{"compound": "H2O2(ads) → 2 OH(ads) on Mo(110) with 10.7 preadsorbed O atoms per nm²", "system": "1.12 nm² of surface per periodic cell", "method": "optB88-vdW//rev-vdW-DF2", "remark": "the same calculation in rev-vdW-DF2 missed its lab check on clean surfaces' barriers; the layer has a lower arrangement that the search missed; no saddle, as the path falls straight to the products; the top lies below the separated reactants or products", "E_max(proposed path) − E(separately adsorbed products) [eV]": 5.09}
{"compound": "I loss from SiH2I2* to form SiH2I* and I* on the Si-terminated (111) facet of C54-type TiSi2 already bearing 10.3 Cl adatoms per nm²", "system": "1.36 nm² of surface per periodic cell", "method": "optB88-vdW//rev-vdW-DF2", "remark": "the same calculation in rev-vdW-DF2 missed its lab check on clean surfaces' barriers; the surface itself rearranges; the layer rearranges into a higher form than its reference, and a lower one may exist; an adsorbed state may be short-lived; the layer rearranges into a lower form than its reference; the layer has a lower arrangement that the search missed; the barrier may be too high, as the path starts above the reactants' lowest state; counts from the reactant's rearranged layer; the top may be too high, as its layer is in a higher form than the reactant's; may include a further rebuilding of the surface; no saddle was found on the path", "E_max(proposed path) − E(separately adsorbed products) [eV]": 2.33}